First-principles data

- AuAlSe$_2$ (I$\bar{4}$2m, No. 121): r2SCAN+rVV10 electrons per atom (filled shells, Au 5d) 9.6, band centre from the valence band top (filled shells, Au 5d) -3.15 eV, electrons per atom (filled shells, Al 3p) 1.7, electrons per atom (filled shells, Se 4p) 4.5, band centre from the valence band top (filled shells, Se 4p) -2.94 eV
- Zr3Ni2In3 (P-62m): DFT (r2SCAN) plasma frequency 2.90 eV, rms Fermi velocity 3.14 ×10⁵ m/s, resistivity times mean free path 19.3 ×10⁻¹⁶ Ω m², lowest plasma frequency 2.24 eV, highest plasma frequency 3.90 eV, resistivity times mean free path along best axis 11.8 ×10⁻¹⁶ Ω m²